HSE predicts that Cd2Hg2MgTe5 (I-4m2) (-2% [001] uniaxial strain) has a calculated band gap of 1.00 eV.
HSE predicts that CaLu2O4 (Fd-3m) has a calculated band gap of 5.41 eV.
GW (G0W0@PBEsol) gives LiPt3 (Pm-3m) a calculated band gap of 0.00 eV.
r2SCAN+D3(BJ) gives bismuth diselenide (BiSe2) (C2/m) (-2.4% [010] uniaxial strain) a calculated band gap of 0.90 eV.
DSH predicts that C14H8ClNO2 (P212121) has a calculated band gap of 4.12 eV.
HSE gives ordered MgTe0.375Se0.625 (Cm) a calculated band gap of 2.61 eV.
PBEsol+DMFT predicts that LTO lanthanum cuprate has a calculated band gap of 1.18 eV.
rVV10 gives C16H8F6O6S2 (P-1) (at 6 GPa) (remark: doubtful: the cell isn't fully relaxed) a calculated band gap of 1.47 eV.
HISS gives chromia (Cr2O3) (Immm) (moments aligned in the same direction) a calculated band gap of 3.86 eV. In the lab, Cr2O3 (eskolaite, R-3c) shows a band gap of 3.5 eV.
HSE predicts that Ba2S2Te2Zr (I4/mmm) has a calculated band gap of 0.61 eV.
HSE predicts that Al2As5BGa2 (Cm) (Cm configuration, 58% heteroatomic pairs) has a calculated band gap of 1.51 eV.
PBEsol+DMFT predicts that B4Co2Ta (Immm) has a calculated band gap of 0.00 eV.